DFT results

When Al_Hf–Si_Hf in HfO2 [#29] is calculated with PBE0 (remark: the host may rearrange around Al_Hf–Si_Hf(+1)), the binding energy (energy released on pairing) for Al_Hf (q = 0) + Si_Hf (q = +1) ⇌ (Al_Hf-Si_Hf) (q = +1) is 0.57 eV.